{"formula": "Mo3Si", "sg": "Pm-3n", "case": "Cl migration by the interstitial mechanism, under 1 bar of Cl2, as if the solution stayed dilute and no compound formed", "xc": "r2SCAN + harmonic transition-state theory", "remark": "not checked against measurements; one hop wasn't confirmed by a DFT saddle, so a barrier may be higher", "log10 permeability in atoms/(m·s) at 100 °C": -90.1, "log10 permeability in atoms/(m·s) at 400 °C": -42.2, "log10 permeability in atoms/(m·s) at 800 °C": -20.0}